Sc<sub>3</sub>Co<sub>8</sub>Al (R3m) was studied in r2SCAN, where its electric field gradient V<sub>zz</sub> at Al equals -0.09 ×10²¹ V/m², its Al quadrupolar asymmetry parameter η<sub>Q</sub> equals 0.00, its magnitude of e²qQ/h at the Al site equals 0.305 MHz and its highest Al NQR frequency equals 0.092 MHz.
Within r2SCAN, CaRh<sub>4</sub>Ge<sub>6</sub> (I-42m) is found to have an intensity reflection coefficient at 450 nm of 49 %, an intensity reflection coefficient at 550 nm of 51 %, an intensity reflection coefficient at 633 nm of 48 % and an intensity reflection coefficient at 650 nm of 48 %.
Within r2SCAN+rVV10, Cs<sub>3</sub>YBi<sub>2</sub> (Ibam) is found to have an electric field gradient V<sub>zz</sub> at Y of -4.28 ×10²¹ V/m², an Y quadrupolar asymmetry parameter η<sub>Q</sub> of 0.20, an electric field gradient V<sub>zz</sub> at Bi of 16.0 ×10²¹ V/m², a Bi quadrupolar asymmetry parameter η<sub>Q</sub> of 0.29, a magnitude of e²qQ/h at the Bi site of 163 MHz and a highest Bi NQR frequency of 27.0 MHz.
Within r2SCAN, ZrTi<sub>2</sub>InB (P4/mmm) is found to have an average partial charge on zirconium by Bader partitioning of 1.38 e, an average partial charge on titanium by Bader partitioning of 1.25 e, an average partial charge on indium by Bader partitioning of -1.50 e and an average partial charge on boron by Bader partitioning of -2.37 e.